First-principles data

According to DD-r2SCANH, the Hf<sub>K</sub> defect in KNbO<sub>3</sub> (potassium niobate) [Pm] (1 out of 6) has a theoretical maximum gap around the Fermi energy of 3.829 eV and a theoretical occupied-unoccupied gap of 0.000 eV.
At the HSE06 level, the (100) surface of RbO<sub>4</sub>I [I4<sub>1</sub>/a] (slab thickness = 9.0 Å) (remark: doubtful: two programs disagree under PBEsol) shows a theoretical E<sub>g</sub> of 4.15 eV.
At the LDA level, a (110) film of IrCoAl2 (about 10 Å thick) shows a workfunction of 5.03 eV.
At the HSE06 level, an ultrathin sheet of CuC<sub>2</sub>NH<sub>2</sub>Br shows an electron affinity of 3.34 eV.
At the vdW-DF2 level, the (010) surface of Hg3SeTe2 [Imm2] (13.6 Å film) shows a valence band maximum below the vacuum level of 5.18 eV.
At the PBEsol level, a (111) film of Mg3Ga (about 12 Å thick, with In for the outermost Ga) shows an average nearest-neighbor distance ⟨d<sub>NN</sub>⟩ of 3.034 angstrom, a distance between the outermost atomic planes of 10.24 angstrom and a distance from a substituted site to the nearest host atom in the film of 3.050 angstrom.
According to LDA, the Sn<sub>Al</sub> defect in Sr<sub>3</sub>NiAl<sub>3</sub>Ge<sub>2</sub> [P-62m] (Sn doping level: 16.7%) has a DOS near E<sub>F</sub> (about ±0.4 eV) of 0.413 states/eV per atom.
According to BEEF-vdW, the neutral Vac<sub>Mg</sub> defect (site 1 of 3) in Mg<sub>5</sub>Y<sub>3</sub> [Cmmm] (Y-rich limit, 32-atom supercell) (remark: doubtful: it includes the strain energy of another functional's geometry) has an energy of formation of 1.34 eV.
At the HSE06 level, the In<sub>Tl</sub> defect (next to 2 At and 4 Br) in Tl<sub>4</sub>Br<sub>3</sub>At [Cmmm] (1 out of 16) (remark: doubtful: it includes the strain energy of another functional's geometry) shows a substitution energy of 0.47 eV.
According to HSE06, the (11-20) surface of KCaBiI<sub>6</sub> [P312] (slab thickness = 7.9 Å) has a theoretical E<sub>g</sub> of 3.14 eV.
At the HSE06 level, the neutral Vac<sub>B</sub> defect (site 2 of 3) in ScAl<sub>2</sub>B<sub>3</sub>N<sub>6</sub> [Cm] (36-atom cell, chemical potentials of the pure elements) (remark: doubtful: it includes the strain energy of another functional's geometry) shows an energy of formation of 4.08 eV.
At the WC level, a neutral H interstitial in Ta4CN [C2/m] (36-atom cell, from the pure elements) (remark: doubtful: it includes the strain energy of another functional's geometry) shows an energy of formation of -0.21 eV.